DFT results

RPA@r2SCAN predicts that PtHfSSe3 in No. 8 has a formation energy of -0.95 eV atom⁻¹.